a-In-Sn-O (In:Sn = 1:1) containing an H_i defect (charge -1, with H bonded to Sn at 1.85 Å, Sn at 2.11 Å, In at 2.26 Å, and 2.27 Å from the nearest O) was studied in r2SCAN (remark: a learned potential made the glass; this method's wavenumbers just missed their lab check), where its highest harmonic wavenumber of H equals 1546 cm-1 and its Bader charge of H equals -0.47 e.